{"compound": "adsorbate-free Rh (111) facet", "system": "surface Rh atom (bonded to 9 Rh, and to O of the adsorbate; 0.1 Å above the adsorbate-free surface's top heavy atom; one of 2 alike) beside the adsorbed product of the step OMe* → H2C=O* + H* (earlier: OMe is adsorbed alone), adsorbed at an areal density of 1.01/nm²", "method": "r²SCAN ΔSCF on r²SCAN+rVV10 geometries", "remark": "the product may have lower forms", "core-level Rh 3d5/2 binding energy (from the Fermi level, calibrated to one measured line) [eV]": 307.03, "core-level Rh 3d5/2 binding-energy shift (relative to the substrate's own line) [eV]": -0.19, "initial-state part of the Rh 3d5/2 shift (relative to the substrate's own line) [eV]": -0.27, "final-state (screening) part of the Rh 3d5/2 shift (relative to the substrate's own line) [eV]": 0.08}